Relaxed structures from a DFT study of interstitial B at the Si core of the basal 90° Shockley partial in SiC (P63mc)

They can include metastable forms and reference structures, such as a clean host or a free molecule. Learned potentials proposed many of the starting structures, and made any amorphous part.

The defect in the dipole's cell (BC448Si448, charge +2, net moment 1 μB), relaxed in r2SCAN:
897
Lattice="19.5304 -20.1947 -1.4829 17.7455 20.1947 1.5496 0 0 12.3107" pbc="T T T"
C 7.011 -2.98 -0.083
Si 5.334 -2.254 -0.1
C 19.106 -17.97 -0.02
Si 20.908 -17.345 -0.025
C 20.987 -15.451 -0.004
C 15.691 -15.423 0.003
Si 17.47 -14.798 0.004
Si 22.781 -14.828 -0.001
C 17.501 -12.907 0.02
C 22.817 -12.922 0.023
Si 15.74 -12.273 0.023
Si 21.044 -12.288 0.022
Si 26.39 -12.319 0.044
C 10.429 -10.417 0.029
C 15.737 -10.396 0.037
C 21.052 -10.392 0.038
C 26.4 -10.398 0.048
Si 13.964 -9.776 0.037
Si 19.273 -9.761 0.04
Si 24.619 -9.755 0.044
C 8.648 -7.953 0.006
Si 10.419 -7.355 0.039
C 31.809 -5.312 0.034
Si 6.935 -4.853 -0.032
Si 28.178 -4.6 0.037
C 33.727 -2.806 0.009
C 28.165 -2.617 0.016
Si 31.96 -2.155 0.002
C 13.94 -7.899 0.052
C 19.248 -7.864 0.056
C 24.614 -7.835 0.054
C 29.973 -7.825 0.05
Si 15.695 -7.257 0.059
Si 21.018 -7.236 0.057
Si 26.398 -7.194 0.053
C 10.411 -5.508 0.061
C 15.642 -5.374 0.08
C 20.964 -5.342 0.072
C 26.382 -5.268 0.058
Si 12.136 -4.818 0.082
Si 17.388 -4.728 0.08
Si 22.729 -4.704 0.071
C 12.082 -2.933 0.128
C 17.273 -2.835 0.099
C 22.611 -2.807 0.085
Si 15.475 -2.218 0.114
Si 20.775 -2.192 0.089
Si 26.236 -2.131 0.064
C 15.25 -0.333 0.141
C 20.551 -0.307 0.096
C 25.857 -0.264 0.1
Si 18.747 0.323 0.104
Si 23.984 0.371 0.112
Si 10.318 -2.407 0.154
Si 13.421 0.279 0.191
C 9.895 -0.574 0.451
C 8.308 -0.559 1.101
Si 7.889 -2.392 1.442
C 2.932 -0.319 1.421
Si 4.762 0.292 1.37
C 4.94 2.183 1.434
Si 6.78 2.767 1.44
Si 18.257 -17.329 1.523
C 23.66 -15.471 1.534
C 18.333 -15.44 1.538
Si 14.841 -14.773 1.547
Si 20.117 -14.811 1.539
Si 7.766 -7.35 1.539
C 7.779 -5.496 1.522
C 4.437 -2.877 1.451
Si 2.715 -2.214 1.457
Si 34.671 -2.186 1.543
Si 29.204 -2.071 1.529
C 34.875 -0.291 1.516
C 29.559 -0.186 1.453
Si 36.689 0.334 1.517
Si 31.417 0.401 1.502
C 31.583 2.28 1.537
Si 33.371 2.889 1.54
C 6.822 4.676 1.494
C 12.207 9.779 1.55
Si 10.431 10.433 1.542
C 15.8 12.31 1.533
C 21.101 12.281 1.535
Si 17.586 12.931 1.53
Si 22.872 12.887 1.536
Si 12.243 12.972 1.53
C 17.644 14.825 1.512
C 22.908 14.762 1.513
Si 14.1 15.485 1.512
Si 19.437 15.451 1.505
C 19.554 17.349 1.476
Si 17.813 17.995 1.482
C 14.858 -12.893 1.56
C 20.154 -12.912 1.558
C 25.49 -12.946 1.576
Si 13.096 -12.265 1.562
Si 18.388 -12.28 1.561
Si 23.714 -12.298 1.567
C 13.089 -10.404 1.572
C 18.389 -10.393 1.576
C 23.725 -10.39 1.58
Si 11.314 -9.803 1.57
Si 16.615 -9.762 1.578
Si 21.942 -9.758 1.58
Si 27.292 -9.754 1.59
C 11.301 -7.945 1.578
C 16.587 -7.874 1.595
C 21.926 -7.853 1.594
C 27.295 -7.821 1.593
Si 13.053 -7.295 1.593
Si 18.35 -7.243 1.598
Si 23.702 -7.22 1.595
Si 29.08 -7.183 1.589
C 13.017 -5.423 1.617
C 18.292 -5.355 1.615
C 23.66 -5.316 1.607
C 29.092 -5.238 1.579
Si 9.541 -4.917 1.602
Si 14.749 -4.751 1.623
Si 20.048 -4.717 1.615
Si 25.437 -4.677 1.596
Si 30.927 -4.664 1.572
C 19.929 -2.822 1.631
C 25.342 -2.767 1.599
C 30.991 -2.754 1.552
Si 18.116 -2.202 1.638
Si 23.46 -2.167 1.622
C 17.912 -0.316 1.65
C 23.172 -0.287 1.642
Si 21.376 0.336 1.631
Si 26.416 0.581 1.604
C 10.509 2.085 1.646
C 15.935 2.202 1.64
C 21.247 2.227 1.622
C 26.433 2.391 1.603
Si 12.301 2.769 1.642
Si 17.694 2.839 1.626
Si 22.979 2.881 1.62
Si 28.178 3.018 1.562
C 12.237 4.673 1.6
C 17.614 4.726 1.601
C 22.925 4.756 1.599
C 28.182 4.856 1.564
Si 8.628 5.285 1.56
Si 14.019 5.332 1.597
Si 19.376 5.367 1.596
Si 24.667 5.423 1.597
Si 29.953 5.455 1.562
C 8.637 7.219 1.553
C 13.992 7.24 1.575
C 19.34 7.257 1.577
C 24.648 7.289 1.58
C 29.955 7.318 1.572
Si 12.204 7.863 1.567
Si 17.557 7.88 1.574
Si 22.87 7.892 1.577
Si 28.182 7.924 1.573
C 17.551 9.771 1.556
C 22.859 9.762 1.562
Si 15.777 10.407 1.551
Si 21.089 10.396 1.555
Si 26.398 10.381 1.568
C 9.556 -3.088 1.665
C 14.649 -2.859 1.652
Si 12.864 -2.259 1.676
Si 16.096 0.31 1.67
C 12.574 -0.377 1.757
Si 10.702 0.186 1.889
Si 7.493 0.206 2.749
C 5.62 -0.361 2.881
Si 6.934 -4.853 3.046
C 7.011 -2.98 2.994
Si 5.333 -2.254 2.977
C 25.648 -0.251 3.014
C 32.241 -0.26 3.035
Si 2.077 0.321 2.969
Si 28.904 0.531 3.04
C 7.686 2.105 2.969
C 2.244 2.213 2.991
Si 4.06 2.826 2.981
Si 5.933 5.331 3.035
C 20.29 14.806 3.048
Si 22.071 15.422 3.043
Si 16.781 15.465 3.047
C 16.893 17.364 3.025
C 19.11 -17.968 3.058
Si 20.909 -17.344 3.052
C 20.988 -15.45 3.074
C 15.7 -15.418 3.081
Si 17.475 -14.795 3.08
Si 22.781 -14.827 3.077
C 17.504 -12.904 3.097
C 22.817 -12.921 3.1
Si 15.743 -12.269 3.099
Si 21.045 -12.287 3.1
Si 26.39 -12.318 3.122
C 10.429 -10.415 3.106
C 15.738 -10.393 3.113
C 21.053 -10.391 3.116
C 26.399 -10.397 3.126
Si 13.965 -9.774 3.115
Si 19.273 -9.76 3.118
Si 24.619 -9.753 3.122
C 8.647 -7.953 3.084
C 13.94 -7.898 3.13
C 19.249 -7.863 3.134
C 24.615 -7.831 3.133
C 29.973 -7.825 3.129
Si 10.419 -7.355 3.116
Si 15.695 -7.257 3.136
Si 21.02 -7.234 3.136
Si 26.398 -7.189 3.134
C 10.411 -5.508 3.139
C 26.381 -5.252 3.14
C 31.813 -5.315 3.111
Si 28.183 -4.604 3.12
C 33.735 -2.81 3.087
C 28.183 -2.594 3.099
Si 26.215 -2.188 3.142
Si 31.973 -2.152 3.083
Si 34.05 0.353 3.055
C 34.213 2.242 3.072
C 29.001 2.377 3.094
Si 9.544 2.692 3.138
Si 30.779 2.947 3.089
C 9.529 4.627 3.116
C 14.935 4.711 3.142
C 20.276 4.736 3.139
C 25.558 4.803 3.139
C 30.812 4.813 3.097
Si 11.32 5.296 3.13
Si 16.707 5.354 3.136
Si 22.027 5.382 3.135
Si 27.306 5.467 3.111
C 11.311 7.221 3.108
C 16.672 7.252 3.115
C 21.998 7.264 3.117
C 27.297 7.321 3.11
Si 9.532 7.862 3.093
Si 14.884 7.873 3.111
Si 20.219 7.884 3.114
Si 25.522 7.913 3.115
C 9.538 9.789 3.081
C 14.882 9.773 3.092
C 20.209 9.766 3.097
C 25.512 9.77 3.107
Si 13.106 10.415 3.086
Si 18.438 10.403 3.091
Si 23.738 10.386 3.098
C 13.126 12.33 3.071
C 18.458 12.299 3.072
C 23.739 12.257 3.08
Si 14.922 12.943 3.069
Si 20.235 12.918 3.07
C 14.975 14.843 3.052
C 15.642 -5.374 3.158
C 20.967 -5.339 3.15
Si 12.137 -4.818 3.16
Si 17.388 -4.728 3.158
Si 22.732 -4.699 3.152
C 12.082 -2.933 3.206
C 17.274 -2.835 3.177
C 22.618 -2.8 3.167
Si 10.318 -2.407 3.232
Si 15.475 -2.218 3.192
Si 20.781 -2.189 3.17
C 15.25 -0.333 3.219
C 20.566 -0.304 3.183
Si 18.754 0.324 3.185
Si 23.943 0.377 3.199
C 13.243 2.171 3.193
C 18.602 2.215 3.167
C 23.868 2.256 3.167
Si 15.015 2.819 3.175
Si 20.349 2.853 3.16
Si 25.581 2.942 3.188
Si 13.422 0.279 3.269
B 27.055 -0.074 3.408
C 9.895 -0.574 3.528
C 8.308 -0.559 4.179
Si 4.761 0.292 4.448
C 4.437 -2.876 4.529
Si 7.889 -2.392 4.52
Si 2.714 -2.214 4.535
C 2.93 -0.319 4.499
C 4.94 2.183 4.512
Si 6.78 2.767 4.517
C 18.007 19.892 4.537
Si 18.26 -17.328 4.602
C 23.66 -15.471 4.612
C 18.336 -15.438 4.617
Si 14.854 -14.758 4.624
Si 20.119 -14.81 4.617
C 14.866 -12.883 4.637
C 20.155 -12.912 4.636
Si 13.099 -12.262 4.64
Si 18.388 -12.279 4.639
Si 23.715 -12.297 4.644
Si 11.314 -9.802 4.648
Si 7.766 -7.349 4.617
C 7.779 -5.495 4.599
C 31.007 -2.76 4.632
Si 34.677 -2.186 4.621
Si 29.234 -2.042 4.636
C 34.886 -0.29 4.596
C 29.707 -0.18 4.55
Si 36.693 0.335 4.596
Si 31.474 0.396 4.591
C 31.61 2.285 4.616
Si 33.384 2.893 4.616
C 6.822 4.676 4.572
C 28.19 4.878 4.643
Si 8.628 5.286 4.637
Si 29.962 5.465 4.641
C 8.637 7.219 4.631
C 29.959 7.326 4.649
Si 12.204 7.863 4.645
Si 28.183 7.927 4.65
C 12.207 9.779 4.627
C 17.551 9.771 4.633
C 22.858 9.763 4.639
Si 10.431 10.434 4.62
Si 15.777 10.407 4.628
Si 21.089 10.397 4.632
Si 26.397 10.382 4.645
C 15.8 12.31 4.61
C 21.1 12.282 4.613
Si 17.586 12.931 4.607
Si 22.872 12.887 4.614
Si 12.244 12.971 4.608
C 17.645 14.824 4.588
C 22.908 14.762 4.591
Si 14.103 15.483 4.589
Si 19.437 15.451 4.582
C 19.554 17.349 4.553
Si 17.814 17.995 4.558
C 25.49 -12.946 4.653
C 13.09 -10.401 4.651
C 18.39 -10.392 4.654
C 23.726 -10.389 4.658
Si 16.615 -9.761 4.656
Si 21.943 -9.756 4.658
Si 27.292 -9.752 4.667
C 11.301 -7.944 4.656
C 16.587 -7.873 4.673
C 21.928 -7.85 4.672
C 27.296 -7.818 4.67
Si 13.053 -7.295 4.671
Si 18.35 -7.243 4.676
Si 23.705 -7.214 4.674
Si 29.081 -7.179 4.667
C 13.017 -5.423 4.695
C 18.293 -5.355 4.693
C 23.665 -5.308 4.686
C 29.094 -5.233 4.659
Si 9.541 -4.917 4.679
Si 14.749 -4.751 4.701
Si 20.049 -4.716 4.693
Si 25.44 -4.654 4.69
Si 30.932 -4.664 4.65
C 9.556 -3.087 4.743
C 14.649 -2.859 4.73
C 19.931 -2.822 4.708
C 25.351 -2.728 4.704
Si 18.117 -2.202 4.716
Si 23.47 -2.158 4.71
C 17.914 -0.317 4.728
C 23.2 -0.282 4.749
Si 16.097 0.31 4.747
Si 21.392 0.339 4.729
C 10.509 2.085 4.724
C 15.935 2.202 4.718
C 21.246 2.228 4.703
C 26.473 2.371 4.737
Si 12.301 2.769 4.72
Si 17.695 2.839 4.704
Si 22.978 2.88 4.706
Si 28.2 3.044 4.656
C 12.237 4.673 4.678
C 17.614 4.726 4.679
C 22.924 4.757 4.676
Si 14.019 5.332 4.675
Si 19.376 5.367 4.674
Si 24.664 5.429 4.671
C 13.992 7.24 4.653
C 19.34 7.257 4.655
C 24.646 7.295 4.654
Si 17.557 7.88 4.651
Si 22.869 7.894 4.653
Si 12.864 -2.259 4.753
C 12.574 -0.377 4.835
Si 10.701 0.186 4.967
Si 26.86 0.61 5.233
Si 7.492 0.206 5.827
C 5.619 -0.36 5.958
Si 2.077 0.321 6.048
C 7.686 2.105 6.046
C 19.109 -17.968 6.139
Si 20.909 -17.344 6.132
Si 6.934 -4.852 6.124
C 7.011 -2.98 6.072
Si 5.333 -2.254 6.055
C 32.279 -0.263 6.128
Si 34.066 0.352 6.141
Si 28.975 0.599 6.075
C 2.244 2.213 6.069
Si 4.06 2.826 6.059
Si 5.933 5.331 6.112
C 13.127 12.33 6.149
C 18.458 12.299 6.15
Si 14.922 12.942 6.146
Si 20.235 12.918 6.148
C 14.977 14.841 6.13
C 20.289 14.807 6.126
Si 22.071 15.422 6.121
Si 16.782 15.464 6.125
C 16.897 17.363 6.103
C 20.988 -15.45 6.152
C 15.701 -15.418 6.159
Si 17.475 -14.795 6.16
Si 22.781 -14.827 6.155
C 17.504 -12.904 6.175
C 22.817 -12.921 6.178
Si 15.744 -12.268 6.179
Si 21.045 -12.286 6.178
Si 26.39 -12.318 6.199
C 10.429 -10.413 6.184
C 15.738 -10.392 6.193
C 21.053 -10.39 6.193
C 26.4 -10.397 6.203
Si 13.965 -9.774 6.193
Si 19.273 -9.76 6.196
Si 24.62 -9.752 6.2
C 8.647 -7.952 6.162
C 13.94 -7.898 6.208
C 19.249 -7.863 6.211
C 24.616 -7.83 6.21
C 29.974 -7.825 6.206
Si 10.419 -7.355 6.194
Si 15.695 -7.257 6.215
Si 21.02 -7.234 6.214
Si 26.399 -7.184 6.211
C 10.411 -5.508 6.217
C 15.642 -5.374 6.235
C 20.966 -5.34 6.228
C 26.384 -5.252 6.218
C 31.815 -5.317 6.19
Si 12.137 -4.817 6.238
Si 17.388 -4.728 6.236
Si 22.732 -4.699 6.231
Si 28.183 -4.58 6.197
C 22.618 -2.802 6.246
C 33.744 -2.814 6.166
C 28.177 -2.588 6.177
Si 20.782 -2.19 6.249
Si 31.986 -2.152 6.163
C 18.602 2.215 6.246
C 34.221 2.243 6.153
C 23.872 2.261 6.243
C 29.074 2.448 6.175
Si 9.544 2.692 6.215
Si 20.348 2.854 6.239
Si 25.568 2.982 6.25
Si 30.819 2.981 6.164
C 9.528 4.627 6.194
C 14.935 4.711 6.219
C 20.275 4.737 6.217
C 25.551 4.833 6.211
C 30.836 4.841 6.173
Si 11.32 5.296 6.207
Si 16.707 5.354 6.214
Si 22.027 5.384 6.212
Si 27.305 5.479 6.186
C 11.311 7.221 6.185
C 16.672 7.252 6.193
C 21.997 7.266 6.194
C 27.297 7.331 6.188
Si 9.532 7.863 6.17
Si 14.884 7.873 6.189
Si 20.218 7.885 6.191
Si 25.521 7.916 6.191
C 9.537 9.789 6.159
C 14.883 9.773 6.17
C 20.208 9.766 6.174
C 25.511 9.772 6.184
Si 13.106 10.415 6.164
Si 18.438 10.404 6.169
Si 23.737 10.387 6.176
C 23.739 12.258 6.158
C 12.082 -2.933 6.283
C 17.274 -2.835 6.254
Si 10.318 -2.407 6.31
Si 15.475 -2.218 6.27
Si 26.232 -2.087 6.257
C 15.25 -0.333 6.296
C 20.564 -0.306 6.264
Si 13.421 0.279 6.346
Si 18.755 0.323 6.264
Si 24.033 0.373 6.289
C 13.243 2.171 6.271
Si 15.015 2.819 6.252
C 25.816 -0.246 6.422
C 9.894 -0.574 6.606
C 8.308 -0.559 7.257
Si 4.761 0.292 7.526
C 4.437 -2.876 7.607
Si 7.889 -2.392 7.598
Si 2.715 -2.214 7.613
C 2.931 -0.319 7.577
C 29.692 -0.195 7.589
C 4.94 2.183 7.59
Si 6.78 2.767 7.595
C 6.822 4.676 7.65
C 19.555 17.349 7.632
Si 17.814 17.995 7.637
C 18.006 19.892 7.619
Si 18.258 -17.329 7.682
C 23.66 -15.471 7.69
C 18.334 -15.439 7.696
Si 14.844 -14.768 7.699
Si 20.118 -14.81 7.695
C 14.86 -12.89 7.714
C 20.154 -12.912 7.714
C 25.49 -12.946 7.731
Si 13.097 -12.264 7.717
Si 18.388 -12.28 7.717
Si 23.715 -12.297 7.722
C 13.089 -10.403 7.729
C 18.389 -10.393 7.732
C 23.726 -10.39 7.735
Si 11.314 -9.803 7.726
Si 16.615 -9.761 7.735
Si 21.942 -9.758 7.736
Si 27.292 -9.753 7.744
C 11.301 -7.944 7.734
C 21.927 -7.852 7.749
C 27.297 -7.819 7.747
Si 7.766 -7.349 7.694
Si 13.052 -7.295 7.749
Si 29.081 -7.178 7.743
C 7.779 -5.495 7.677
C 29.094 -5.235 7.733
Si 30.93 -4.665 7.726
C 31.005 -2.76 7.706
Si 34.676 -2.186 7.701
Si 29.224 -2.055 7.69
C 34.885 -0.29 7.688
Si 36.693 0.335 7.681
Si 31.464 0.395 7.652
C 31.614 2.283 7.694
Si 33.386 2.892 7.695
Si 28.188 3.047 7.707
C 28.186 4.883 7.716
Si 8.628 5.286 7.715
Si 24.661 5.437 7.746
Si 29.961 5.467 7.712
C 8.637 7.219 7.708
C 13.992 7.24 7.73
C 19.34 7.258 7.733
C 24.645 7.301 7.733
C 29.958 7.328 7.726
Si 12.205 7.863 7.722
Si 17.557 7.881 7.729
Si 22.868 7.897 7.731
Si 28.183 7.929 7.728
C 12.207 9.779 7.705
C 17.551 9.771 7.711
C 22.857 9.765 7.717
Si 10.431 10.434 7.697
Si 15.777 10.407 7.706
Si 21.088 10.398 7.71
Si 26.397 10.383 7.722
C 15.8 12.31 7.688
C 21.1 12.283 7.691
Si 17.586 12.931 7.686
Si 22.871 12.888 7.691
Si 12.245 12.971 7.686
C 17.645 14.824 7.667
C 22.908 14.763 7.669
Si 14.106 15.481 7.667
Si 19.437 15.451 7.661
C 16.587 -7.874 7.751
Si 18.35 -7.243 7.753
Si 23.704 -7.217 7.751
C 13.017 -5.423 7.773
C 18.292 -5.355 7.77
C 23.662 -5.315 7.763
Si 9.541 -4.917 7.757
Si 14.749 -4.751 7.779
Si 20.048 -4.717 7.771
Si 25.439 -4.659 7.765
C 9.556 -3.087 7.82
C 14.648 -2.859 7.807
C 19.929 -2.823 7.786
C 25.347 -2.759 7.782
Si 12.863 -2.259 7.831
Si 18.116 -2.202 7.793
Si 23.477 -2.165 7.786
C 17.911 -0.317 7.805
C 23.206 -0.283 7.815
Si 16.096 0.31 7.825
Si 21.4 0.338 7.8
C 10.509 2.085 7.801
C 15.935 2.202 7.795
C 21.247 2.228 7.779
C 26.45 2.387 7.774
Si 12.301 2.769 7.798
Si 17.694 2.839 7.781
Si 22.978 2.881 7.775
C 12.237 4.673 7.755
C 17.614 4.726 7.757
C 22.922 4.76 7.754
Si 14.019 5.332 7.753
Si 19.375 5.367 7.752
C 12.573 -0.377 7.912
Si 10.701 0.186 8.044
Si 26.632 0.538 7.978
Si 7.493 0.206 8.904
C 5.62 -0.361 9.036
Si 28.829 0.563 9.017
C 7.011 -2.98 9.15
Si 5.333 -2.254 9.133
Si 2.078 0.321 9.127
C 7.686 2.105 9.124
C 2.244 2.213 9.148
Si 4.06 2.826 9.138
C 19.107 -17.969 9.217
Si 20.908 -17.345 9.21
C 20.987 -15.451 9.23
C 15.691 -15.422 9.236
Si 17.47 -14.798 9.237
Si 22.781 -14.828 9.233
C 8.647 -7.953 9.24
Si 6.934 -4.853 9.201
C 33.734 -2.809 9.244
C 28.164 -2.604 9.244
Si 31.969 -2.155 9.239
C 32.231 -0.262 9.212
Si 34.048 0.355 9.225
C 34.214 2.242 9.235
C 29.022 2.4 9.227
Si 30.784 2.957 9.226
C 30.819 4.822 9.247
Si 5.933 5.331 9.19
Si 9.532 7.863 9.248
C 9.538 9.789 9.236
C 14.883 9.773 9.248
Si 13.106 10.415 9.242
Si 18.438 10.404 9.247
C 13.127 12.33 9.228
C 18.458 12.299 9.228
C 23.739 12.258 9.235
Si 14.922 12.943 9.225
Si 20.235 12.918 9.226
C 14.977 14.841 9.21
C 20.289 14.807 9.204
Si 22.071 15.422 9.199
Si 16.782 15.464 9.203
C 16.897 17.363 9.183
C 17.501 -12.907 9.253
C 22.817 -12.922 9.256
Si 15.74 -12.272 9.256
Si 21.045 -12.287 9.256
Si 26.391 -12.318 9.276
C 10.429 -10.416 9.262
C 15.737 -10.395 9.27
C 21.052 -10.392 9.271
C 26.4 -10.398 9.28
Si 13.964 -9.775 9.271
Si 19.273 -9.76 9.274
Si 24.619 -9.754 9.277
C 13.94 -7.899 9.286
C 19.249 -7.864 9.289
C 24.615 -7.834 9.287
C 29.973 -7.825 9.283
Si 10.419 -7.355 9.272
Si 15.694 -7.257 9.292
Si 21.019 -7.235 9.291
Si 26.398 -7.19 9.288
C 10.411 -5.508 9.295
C 15.642 -5.375 9.313
C 20.965 -5.342 9.305
C 26.382 -5.264 9.294
C 31.812 -5.315 9.269
Si 12.136 -4.818 9.315
Si 17.387 -4.728 9.313
Si 22.731 -4.702 9.305
Si 28.177 -4.59 9.267
C 17.272 -2.836 9.331
C 22.615 -2.804 9.321
Si 15.474 -2.218 9.347
Si 20.781 -2.191 9.324
Si 26.217 -2.103 9.319
C 20.564 -0.306 9.336
Si 18.754 0.323 9.339
C 13.243 2.171 9.348
C 18.601 2.215 9.323
C 23.869 2.26 9.317
Si 9.544 2.692 9.293
Si 15.014 2.819 9.33
Si 20.348 2.854 9.314
Si 25.569 2.978 9.294
C 9.528 4.627 9.272
C 14.935 4.711 9.297
C 20.275 4.737 9.294
C 25.551 4.83 9.286
Si 11.32 5.296 9.285
Si 16.706 5.355 9.291
Si 22.026 5.385 9.289
Si 27.304 5.477 9.259
C 11.311 7.221 9.263
C 16.672 7.252 9.271
C 21.997 7.267 9.272
C 27.297 7.329 9.266
Si 14.884 7.873 9.266
Si 20.218 7.885 9.269
Si 25.521 7.918 9.269
C 20.208 9.767 9.252
C 25.511 9.773 9.262
Si 23.737 10.388 9.253
C 12.082 -2.933 9.361
Si 10.318 -2.407 9.387
C 15.248 -0.334 9.373
C 25.806 -0.238 9.431
Si 13.421 0.279 9.424
Si 24.007 0.372 9.358
C 9.895 -0.574 9.683
C 8.308 -0.559 10.334
C 29.519 -0.191 10.644
Si 4.762 0.292 10.604
C 4.437 -2.877 10.684
Si 7.889 -2.392 10.675
Si 2.715 -2.214 10.691
C 2.933 -0.319 10.655
Si 31.405 0.41 10.722
C 4.94 2.183 10.667
Si 6.78 2.767 10.673
C 6.822 4.676 10.727
C 17.645 14.824 10.745
C 22.908 14.762 10.746
Si 14.102 15.483 10.745
Si 19.437 15.451 10.739
C 19.555 17.349 10.71
Si 17.814 17.995 10.716
C 18.008 19.891 10.699
Si 18.252 -17.33 10.757
C 23.66 -15.472 10.767
C 18.33 -15.441 10.772
Si 14.84 -14.771 10.778
Si 20.116 -14.812 10.772
C 14.858 -12.893 10.792
C 20.153 -12.913 10.791
C 25.49 -12.946 10.808
Si 13.094 -12.268 10.795
Si 18.386 -12.281 10.794
Si 23.714 -12.298 10.799
C 13.088 -10.406 10.807
C 18.389 -10.394 10.81
C 23.725 -10.391 10.812
Si 11.314 -9.804 10.804
Si 16.614 -9.763 10.812
Si 21.942 -9.759 10.813
Si 27.292 -9.755 10.822
C 11.301 -7.945 10.812
C 16.587 -7.875 10.828
C 21.926 -7.854 10.827
C 27.296 -7.824 10.824
Si 7.766 -7.35 10.772
Si 13.052 -7.296 10.826
Si 18.349 -7.244 10.831
Si 23.703 -7.22 10.828
Si 29.08 -7.181 10.819
C 7.779 -5.496 10.755
C 18.291 -5.356 10.848
C 23.661 -5.318 10.84
C 29.09 -5.239 10.81
Si 9.541 -4.917 10.835
Si 20.047 -4.718 10.847
Si 25.438 -4.669 10.835
Si 30.922 -4.664 10.803
C 30.984 -2.75 10.782
Si 34.671 -2.186 10.778
Si 29.185 -2.077 10.762
C 34.876 -0.291 10.762
Si 36.689 0.334 10.757
C 31.583 2.284 10.768
C 26.443 2.379 10.84
Si 22.976 2.883 10.847
Si 33.372 2.89 10.771
Si 28.183 3.027 10.769
C 12.237 4.673 10.833
C 17.614 4.727 10.834
C 22.922 4.76 10.831
C 28.182 4.864 10.791
Si 8.628 5.286 10.792
Si 14.019 5.332 10.83
Si 19.375 5.367 10.829
Si 24.66 5.437 10.82
Si 29.955 5.458 10.788
C 8.637 7.219 10.786
C 13.992 7.24 10.808
C 19.34 7.258 10.811
C 24.645 7.3 10.81
C 29.956 7.321 10.803
Si 12.205 7.863 10.8
Si 17.557 7.88 10.807
Si 22.868 7.897 10.809
Si 28.183 7.927 10.806
C 12.207 9.779 10.783
C 17.551 9.771 10.789
C 22.857 9.765 10.794
Si 10.431 10.434 10.775
Si 15.777 10.407 10.784
Si 21.088 10.397 10.788
Si 26.397 10.382 10.801
C 15.8 12.31 10.767
C 21.1 12.282 10.768
Si 17.586 12.931 10.764
Si 22.872 12.887 10.769
Si 12.244 12.971 10.764
C 13.017 -5.424 10.85
Si 14.749 -4.751 10.856
C 9.556 -3.087 10.898
C 14.648 -2.859 10.885
C 19.927 -2.824 10.861
C 25.345 -2.766 10.853
Si 12.863 -2.259 10.909
Si 18.115 -2.202 10.87
Si 23.472 -2.173 10.86
C 17.908 -0.317 10.88
C 23.196 -0.288 10.886
Si 16.095 0.31 10.901
Si 21.387 0.338 10.875
Si 26.534 0.551 10.926
C 10.509 2.085 10.879
C 15.935 2.202 10.873
C 21.246 2.228 10.856
Si 12.301 2.769 10.875
Si 17.694 2.839 10.859
C 12.574 -0.377 10.99
Si 10.701 0.186 11.122
Si 7.493 0.206 11.982
C 5.62 -0.361 12.113
Si 2.078 0.321 12.203
Si 28.895 0.577 12.2
C 7.686 2.105 12.202
C 2.244 2.212 12.225
Si 4.061 2.825 12.215
C 32.199 -0.259 12.271
Si 34.033 0.354 12.291
C 34.203 2.241 12.308
C 29.004 2.397 12.312
Si 30.783 2.958 12.313
C 9.529 4.627 12.349
C 30.812 4.818 12.327
Si 5.933 5.331 12.268
Si 27.307 5.467 12.339
C 11.312 7.22 12.341
C 16.672 7.252 12.349
C 27.299 7.321 12.344
Si 9.532 7.862 12.325
Si 14.884 7.873 12.344
Si 20.218 7.884 12.347
Si 25.522 7.912 12.348
C 9.538 9.788 12.314
C 14.882 9.773 12.326
C 20.208 9.766 12.33
C 25.512 9.769 12.341
Si 13.106 10.415 12.32
Si 18.438 10.404 12.325
Si 23.738 10.386 12.331
C 13.126 12.33 12.305
C 18.458 12.299 12.306
C 23.74 12.257 12.313
Si 14.922 12.943 12.303
Si 20.235 12.918 12.303
C 14.975 14.843 12.287
C 20.29 14.806 12.282
Si 22.071 15.421 12.277
Si 16.781 15.465 12.281
C 16.893 17.364 12.26
C 13.243 2.171 12.426
C 18.601 2.215 12.4
C 23.869 2.257 12.391
Si 9.545 2.692 12.371
Si 15.015 2.819 12.408
Si 20.348 2.855 12.392
Si 25.562 2.988 12.373
C 14.935 4.711 12.375
C 20.276 4.737 12.372
C 25.55 4.83 12.359
Si 11.32 5.296 12.362
Si 16.707 5.354 12.369
Si 22.027 5.384 12.367
C 21.998 7.265 12.351
C 18.008 19.891 13.773
